DFT results

We ran r2SCAN+rVV10 on one calcium atom on an unsupported 1H-MoTe₂ monolayer with a pair of tellurium vacancies stacked directly above one another in the two faces (remark: not checked against measurements; assumes that the spin changes freely; leaving the opening costs more) and found that its barrier to pass through the sheet from where it lands is 1.03 eV.
When the Σ3 (111)[11̄0] symmetric tilt CSL boundary in CsCl-type IrAl with Al substituted by Cl (substituted for the most compressed Al atom, one solute atom per 0.62 nm² of grain boundary) is calculated with r²SCAN (remark: not checked against measurements), the segregation energy from a substitutional site in bulk IrAl (negative if bound) is -1.55 eV.
We ran r²SCAN on an In atom (bonded to 6 O; 3.99 Å from the defect) at an O vacancy holding one H (charge -1; as H on metal; the missing O was bonded to 1 In and 2 Ga; nearest metals Ga at 1.6 Å, In at 1.7 Å, Ga at 2.1 Å, In at 3.5 Å and In at 3.6 Å) in amorphous In-Ga-Zn oxide (In:Ga:Zn = 4:1:1) (remark: not checked against measurements; a learned potential made the glass; it may ionize in a larger cell; metals trap two of the electrons, and in HSE06 such forms are almost never as stable as charge +1; without the cell's charged background, about 0.2 eV higher per unit of positive charge; with the core hole its sign may differ) and found that its initial-state In 1s binding-energy shift (relative to its element's mean in the defect-free film) is 0.02 eV and its initial-state In 1s binding-energy shift (relative to the same atom without the defect) is 0.09 eV.
When the B_{Be}–F_{O} pair in wurtzite beryllium oxide (charge 0, atom: B with 3 O at 1.45 to 1.62 Å and 2 Be at 1.88 to 1.97 Å, part of the defect) is calculated with r²SCAN, the Bader charge of B (ground state) is 0.86 e.
When the pre-reactive complex for the protonolysis reaction Ta(OH)₂I₃ + H₂O → Ta(OH)₃I₂ + HI in the gas phase (S = 0) is calculated with PBE0-D3(BJ)//ωB97X-D3(BJ) (remark: not checked against measurements), the enthalpy at 298 K relative to the separated reactants is -60.1 kJ/mol.
When an antipolar Pbca ZrO₂ (100) slab in vacuum (6 cation layers) (indexed with a = 10.1 Å, b = 5.3 Å, c = 5.1 Å, O adatoms in a peroxo configuration, 1 per 27 Å² cell on each face) is calculated with r2SCAN on r2SCAN+rVV10 geometries (remark: not checked against measurements; the bare film is only metastable), the energy change from the bare film (per O added as a peroxide, taking up O2, negative if favorable) is 0.105 eV.
When the recoil ejection of Cu from the surface of copper (111) (clean starting surface, added oxygen coverage 1.5 nm⁻²) (surface-normal outward recoil, E_r = 6.243 eV, Cu with 9 Cu-Cu / 1 Cu-O bonds to the surface, 1.09 Å below the topmost atom, lateral cell 0.66 nm², 0 K, one trajectory) is calculated with r2SCAN molecular dynamics, the rise of the Cu (at 114.45 fs) is 3.50 Å and the rise of the Cu (at 156.45 fs) is 4.01 Å.
We ran HISS on Sb_{N} in aluminum nitride (AlN) (net magnetization 0 μB (q = +6), 1 μB (q = +5)) (remark: one charge is never the lowest (negative U); an unsure charge correction; such barriers missed their lab check, and real ones can be far lower) and found that its classical capture barrier from the configuration-coordinate curves (hole capture at charge +5) is 0.01 eV and its Marcus capture barrier (hole capture at charge +5) is 0.01 eV.
When planar-constrained hexagonal h-AlN with 8.33% of the cations replaced by Ca and 8.33% by Hf (wz (0001) in-plane lattice, ε_∥ = 0%, 1 SQS, Al₄₀Ca₄Hf₄N₄₈) is calculated with r2SCAN+rVV10, the volume per cation site is 20.17 Å³, the c/a ratio is 1.418 and the mean in-plane stress (positive if tensile) is -27.7 GPa.
We ran ωB97M-V/SMD//B3LYP-D4 with no outer waters on [Ni(NH₃)₃(H₂O)₃]³⁺ dissolved in water (octahedral, one unpaired electron) and found that its HOMO energy is -11.842 eV, its LUMO energy (may be a diffuse state) is -2.761 eV, its continuum solvation energy is -1926.4 kJ/mol and its dipole moment (about the center of mass) is 3.39 D.
When the Hf_{Ga}–Li_{Ga} pair in β-gallium oxide [C2/m, no. 12] (charge +1, spin 1, on the Ga site with 4 O at a mean 1.84 Å and the Ga site with 6 O at a mean 2.00 Å, about C1 symmetry, nucleus: O with 1 Li at 1.94 Å and 2 Ga at 2.01 to 2.02 Å, with the most spin) is calculated with r2SCAN on HSE06 geometries, the quadrupole coupling eQVzz/h of ¹⁷O is -13.4 MHz and the net spin on the atom (in its Voronoi cell) is 0.856 electrons.
When a bilayer of GaSe-type Ga2SeTe (Se-Ga-Ga-Te from the bottom) on GaSe-type Ga2SeTe (Te-Ga-Ga-Se from the bottom) midway between AbbA BccB and AbbA CaaC stacking (site letters run upward through the stack, cations lowercase and anions uppercase) is calculated with optB86b-vdW (remark: not checked against measurements; sensitive to the choice of valence shells), the energy relative to AbbA BccB stacking is 18.89 meV per unit cell and the interlayer spacing between the facing atomic planes is 3.273 Å.
When an Al dangling bond (backed by three N) with added NH2 near the interface of Si3N4 on the polar faces of Al0.25Ga0.75N (0.7 Å into Al₀.₂₅Ga₀.₇₅N from its metal-face (0001) plane, which forms interface 1 with Si₃N₄) is calculated with HSE (remark: one site in one model; its depth differs with its charge), the net spin moment (charge state 0) is 0.00 μB.
When the TaN (101̄6) twin boundary (WC type) is calculated with r2SCAN + Landauer transport (remark: this method missed its lab check on pure metals' clean boundaries; sensitive to the cell, as the crystal has few channels; may not be converged), the specific resistance is 245 fΩ m², the mean electron reflection probability is 85.3 % and the Landauer conductance per area is 0.003489 ×10¹⁵ S/m².
When an Mg atom inserted into amorphous Na₂Si₂O₅ (q = +2, cell-to-cell mean) is calculated with r²SCAN (remark: a learned potential made the glass), the Bader charge of Mg (at the transition state of migration) is 1.77 e, the net spin moment (at the transition state of migration) is 0.0 μB, the distance from Mg to its nearest atom (at the transition state of migration) is 1.92 Å and the strain energy of the glass (at the transition state of migration) is 4.92 eV.
We ran transition-state theory on RPBE//r2SCAN+rVV10 on the etch step (*O)Si(CH3)3 + HF(g) + H2O(g) → *OH + H2O(g) + SiF(CH3)3(g) (HF breaking the last Si-O back bond, with H2O as the proton's relay) on trimethylsilylated α-cristobalite SiO₂(101) with 2.4 OSiMe3 and 2.4 OH per nm² (surface area of 1.63 nm² per cell) (remark: r2SCAN+rVV10 missed its lab check on barriers) and found that its log10 of the rate constant of crossing the barrier in s⁻¹ (from the adsorbed state, 25 °C) is -17.6, its log10 of the rate constant of crossing the barrier in s⁻¹ (from the adsorbed state, 250 °C) is -5.0 and its log10 of the rate constant of crossing the barrier in s⁻¹ (from the adsorbed state, 600 °C) is 1.6.
When the Hf_{Si}–P_{Si} pair in beta-silicon nitride (charge state 0, total spin 1/2, approximate point group C1) is calculated with r2SCAN on HSE06 geometries (remark: this charge is never the stable one), the net spin on all the Hf atoms is 0.36 electrons, the net spin on all the N atoms is 0.31 electrons, the net spin on all the P atoms is 0.03 electrons and the net spin on all the Si atoms is 0.30 electrons.
When an O atom (bonded to 4 Hf at 2.02 to 2.19 Å; 1.9 Å from the defect's centre; 1.6 Å into the amorphous HfO2 from the interface) at an O vacancy (charge +2; 0.5 Å into the amorphous HfO2 from the interface) in a stack of amorphous HfO₂ on an amorphous Al₂O₃ substrate is calculated with HSE06 ΔSCF (remark: atoms' shifts narrowly missed their lab check; one small model of the interface; includes a wider rearrangement of the stack; atoms move off their sites), the core-level O 1s binding-energy shift (relative to the same atom without the defect) is 0.78 eV.
We ran r2SCAN on HSE06 geometries on Rh_{Si} in 3C-silicon carbide (3C polytype, charge -1, spin 1, about Cs symmetry, nucleus: C with 4 Si at 1.87 to 1.89 Å, 4.78 Å from the atom with the most spin, mean of 4 alike) (remark: the ground state is unsure) and found that its net spin on the atom (in its Voronoi cell) is 0.019 electrons.
When the Al_{Hf}–Ta_{Hf} pair in ordered Hf₀.₅Zr₀.₅O₂ [Pc, no. 7] (polar orthorhombic phase, Hf and Zr in alternate (001) planes, charge 0, atom: O with 1 Al at 2.04 Å, 2 Zr at 2.16 to 2.40 Å and 1 Ta at 2.23 Å, 2.0 Å from the defect) is calculated with r2SCAN ΔSCF (remark: such values missed their lab check), the core-level O 1s binding-energy shift (relative to the same site in the perfect crystal) is -0.23 eV, the core-level O 1s binding-energy shift (relative to the mean over O's sites in the perfect crystal) is -0.01 eV, the initial-state part of the O 1s shift (relative to the same site in the perfect crystal) is -0.10 eV and the final-state (screening) part of the O 1s shift (relative to the same site in the perfect crystal) is -0.13 eV.
We ran r²SCAN on an O atom (bonded to 1 In, 1 Ga and 1 Zn; 3.59 Å from the defect) at interstitial H (charge +1; as a hydroxyl; nearest metals In at 2.6 Å, In at 2.7 Å, Ga at 2.7 Å, In at 2.8 Å and In at 3.0 Å) in amorphous phase of In-Ga-Zn-O with 2:1:2 cation stoichiometry (remark: such values missed their lab check; a learned potential made the glass) and found that its quadrupole coupling C_Q of ¹⁷O is 5.96 MHz and its field-gradient asymmetry η is 0.71.
When the reaction CH* → C* + H* on Si-terminated tetragonal WSi2(112) precovered with 12.1 O per nm² (in-plane cell area 1.24 nm²) is calculated with harmonic transition-state theory on r2SCAN+rVV10//rev-vdW-DF2 (remark: the same calculation in rev-vdW-DF2 missed its lab check on clean surfaces' barriers; the surface itself rearranges; the layer rearranges into a higher form than its reference, and a lower one may exist; may include a further rebuilding of the surface), the log10 of the forward rate constant in s⁻¹ (200 °C) is 5.2, the log10 of the forward rate constant in s⁻¹ (300 °C) is 6.6, the log10 of the forward rate constant in s⁻¹ (400 °C) is 7.6 and the log10 of the backward rate constant in s⁻¹ (300 °C, per site at unit coverages) is 9.5.
We ran RPBE on Co impurity at the fcc Rh Σ9 (114)[11̄0] symmetric tilt GB (boundary loaded with 0.82 solute atoms per nm²) (remark: the same calculation in r2SCAN missed its lab check) and found that its segregation energy from its most stable site in bulk Rh (negative if bound) (most stable site) is -0.15 eV.
When the oxidative addition Rh(acac)(cod)(g) + CH₃OH(g) → RhH(CH₃O)(acac)(cod)(g) (acac: acetylacetonate, cod: 1,5-cyclooctadiene) is calculated with ωB97X-D3(BJ) (remark: a species has a lower, rearranged form), the reaction entropy at 298 K and 1 bar is -177.3 J/(mol K) and the zero-point contribution to the reaction enthalpy is 2.9 kJ/mol.